PET-OMAD-S (machine-learned potential) run on CuPt (P4/mmm, tetragonal) (remark: doubtful: the cell and its end members may not have kept one structure) finished: ΔH_mix from the Fm-3m end members Pt and Cu = -121.6 meV/atom